DFT results

formula  system  theory  remark  infrared intensity per cell for polarization perpendicular to the surface [km/mol]
α-cristobalite SiO2(101) with 4.9 single silanols per nm²  band of the symmetric C-H stretch of CH3 bonded to Si (3 modes per cell) at the reacting site before the step O-SiMe3* + Al2Me6 → O-Al2Me5* + SiMe4 (earlier: SiMe3(NMe2) binds at O-H and loses NMe2 as HNMe2), 1.6 nm² cell  GGA-PBEsol  not checked against measurements  1.7